Mo2AlC [R3m], (11-20) surface, 7.5 Å film by r²SCAN+SOC => density of states within about 0.2 eV of the Fermi energy 0.670 states/eV per atom
Sn₄InCu₂Au [P3̄m1, trigonal], (101̄0) surface plane, 11.3 Å slab by BEEF-vdW => density of states within about 0.2 eV of the Fermi energy 0.376 states/eV per atom